La₄AuAsSe₂ (P2/m); r²SCAN+rVV10; formation energy: -1.8 eV per atom
AgCoF₄ (P2₁/c); r²SCAN+U; Vzz(Ag): 5.23 ×10²¹ V/m²; asymmetry parameter of the electric field gradient at Ag: 0.96; Vzz(Co): 14.6 ×10²¹ V/m²; asymmetry parameter of the electric field gradient at Co: 0.17; size of the Co NMR quadrupolar coupling CQ: 148 MHz; frequency of the uppermost Co NQR line: 31.6 MHz